DFT results

1. W2V2TaSi10 (I4/mmm, No. 139): r2SCAN average imaginary part of the interband relative permittivity (800–2500 nm) 23